DFT results

Q: What does PBEsol on HSE06 geometries give for an O vacancy (charge 0; 6.8 Å into the amorphous In3GaZn2O8 from the interface; nearest its centre are O at 1.5 Å, Zn at 1.6 Å and Zn at 2.0 Å) in a stack of a-Al2O3/a-In3GaZn2O8 stack (remark: atoms' shifts narrowly missed their lab check; one small model of the interface; includes a wider rearrangement of the stack; atoms move off their sites)?
A: The defect-induced O 1s BE shift without final-state effects (one atom 3.0 Å from the defect center, lower signed value of the 2 site types there) is -0.52 eV, the defect-induced O 1s XPS binding energy shift in the initial-state approximation for the one atom of the higher-valued of 2 types located 3.0 Å from the center of the defect is -0.09 eV, the initial-state O 1s binding energy shift due to the defect, for a single atom 3.1 Å from the defect centre is -0.09 eV, the initial-state In 3d binding energy shift due to the defect, for a single atom 3.2 Å from the defect centre is 0.06 eV, the defect-induced O 1s BE shift without final-state effects (one atom 3.3 Å from the defect center, lower signed value of the 2 site types there) is -0.12 eV and the defect-induced O 1s XPS binding energy shift in the initial-state approximation for the one atom of the higher-valued of 2 types located 3.3 Å from the center of the defect is 0.14 eV.